Calculated properties

Formula & Case & Functional & Remark & Result \\
\hline
bare amorphous Al2O3 & F atom (bonded to Al of the surface; accepting an H bond from O) of reacted HF (split into F (on Al) and H (on O)), coverage 0.90 per nm² & HSE06 ΔSCF on r2SCAN+rVV10 geometries & not checked against measurements; one small patch, and a learned potential made the glass; other products may be lower & F 1s BE shift (reference: F attached to H in HF vapor) -3.12 eV \\
bare monoclinic HfO2(-111) & F atom (in F3Si; bonded to Si; one of 2 alike) of reacted SiF4 (split into F3Si (on Hf and O) and F (on Hf)), coverage 0.76 per nm² & r2SCAN ΔSCF on r2SCAN+rVV10 geometries & not checked against measurements; other products may be lower & F 1s BE shift (reference: F attached to Si in SiF$_{4}$ vapor) -1.84 eV; F 1s CLS in the initial-state approximation, relative to F bonded to Si in isolated SiF$_{4}$ molecules -0.51 eV; screening contribution to the F 1s binding energy shift with respect to F bound to Si in gaseous SiF$_{4}$ -1.33 eV \\
α-cristobalite SiO$_{2}$(101) surface with 4.9 single silanol groups per nm² & F atom (bonded to Ta; F-Ta 1.87 Å; one of 4 alike) of intact adsorbed TaF5, 0.61 nm⁻² coverage & HSE06 ΔSCF on r2SCAN+rVV10 geometries & not checked against measurements & F 1s binding energy shift vs. Ta-bonded F in gaseous TaF$_{5}$ (F–Ta bond length 1.88 Å) -0.97 eV \\
Ru(0001), with a quarter layer of O in hcp hollows (2×2) & F atom (in C4F5; bonded to C; F-C 1.39 Å; one of 3 alike) of reacted hexafluorobutadiene (split into F (on Ru) and C4F5 (on O and Ru)), coverage 0.99 per nm² & RPBE ΔSCF on r2SCAN+rVV10 geometries & not checked against measurements; other products may be lower & core-level shift (CLS) of F 1s, after addition of the surface's pre-adsorption work function, with respect to F bonded to C and 1.35 Å from its heavy neighbour in the free C$_{4}$F$_{6}$ molecule -3.26 eV \\
bare Si(100), with buckled dimers (p(2×2)) & F atom (bonded to Si of the surface; one of 2 alike) of reacted XeF2 (split into Xe (with no bond to the surface) and 2 × F (on Si)), coverage 0.85 per nm² & r2SCAN ΔSCF on r2SCAN+rVV10 geometries & not checked against measurements; other products may be lower & F 1s BE shift (reference: F attached to Xe in XeF$_{2}$ vapor) -0.90 eV; F 1s CLS in the initial-state approximation, relative to F bonded to Xe in isolated XeF$_{2}$ molecules 0.34 eV; screening contribution to the F 1s binding energy shift with respect to F bound to Xe in gaseous XeF$_{2}$ -1.24 eV \\
adsorbate-free Mo (110) facet & F atom (bonded to 3 Mo of the surface; one of 2 alike) of reacted hexafluorobutadiene (split into C4F4 (on Mo) and 2 × F (on Mo)), 0.89 nm⁻² coverage & r2SCAN ΔSCF on r2SCAN+rVV10 geometries & not checked against measurements; other products may be lower & core-level shift (CLS) of F 1s, after addition of the surface's pre-adsorption work function, with respect to F bonded to C and 1.35 Å from its heavy neighbour in the free C$_{4}$F$_{6}$ molecule -4.49 eV; initial-state part of the F 1s shift (relative to F bonded to C in gaseous C4F6, 1.35 Å from its heavy neighbour, after adding the adsorbate-free surface's work function) -0.63 eV; final-state (screening) part of the F 1s shift (relative to F bonded to C in gaseous C4F6, 1.35 Å from its heavy neighbour, after adding the adsorbate-free surface's work function) -3.86 eV \\